1. Ba1 Ca1 Fe1 O6 Sr1 (F-43m, #216), neutral interstitial barium (Ba_i), 30-atom host supercell: DFT (r2SCAN) largest atomic shift in the host crystal 1.428 Å
2. MgLaY, (100) film, about 8 Å thick, with In for the outermost Mg: hybrid DFT (HSE06) computed bandgap energy 0.0 eV
3. Se4 Sn1 Zr1 (Pmn2_1, #31), titanium-for-zirconium substitution (Ti_Zr), 1 out of 4: r²SCAN+D3(BJ) length of lattice vector a 3.766 Å, lattice parameter b 6.645 Å, cell length c 12.38 Å, mean dopant–neighbour distance over the 6 closest atoms 2.600 Å, change in cell volume per atom -1.800 %
4. Ag1 Cu2 Ga1 Sc4 (R-3m, #166), lithium-for-silver substitution (Li_Ag), 1 out of 4: DFT (r2SCAN) length of lattice vector a 4.678 Å, cell length c 23.01 Å, mean dopant–neighbour distance over the 8 closest atoms 2.878 Å, change in cell volume per atom -0.100 %
5. Co3 Cu5 (11-20) (R-3m, #166), t_film = 3.7 Å: MEAM (force field) surface energy σ 1.6 J m-2
6. Au4 Ni1 (101) (I4/m, #87), t_film = 10.0 Å: DFT (LDA) computed bandgap energy 0.0 eV
7. In1 Ir4 Y5 (P4/mmm, #123): DFT-PBEsol computed bandgap energy 0.0 eV
8. PbFe2HfO6 (Amm2): DFT (r2SCAN) (remark: not the ground state) maximum atom-resolved spin moment 4.033 μB